| compound | system | theory | remark | shortest bond from adsorbate O to surface Hf [angstrom] | shortest hydrogen-to-acceptor distance, O-H···O, with the H from the adsorbate [angstrom] | largest Δr(O–H) upon adsorption [angstrom] | largest Δr(C–O) upon adsorption [angstrom] |
|---|---|---|---|---|---|---|---|
| EtOH adsorbed on bare amorphous HfO2 | coverage 0.84 per nm², intact | r2SCAN+rVV10 | one small patch, and a learned potential made the glass; at best metastable, as a reacted form is lower in r2SCAN+rVV10 | 2.14 | 1.38 | 0.121 | 0.019 |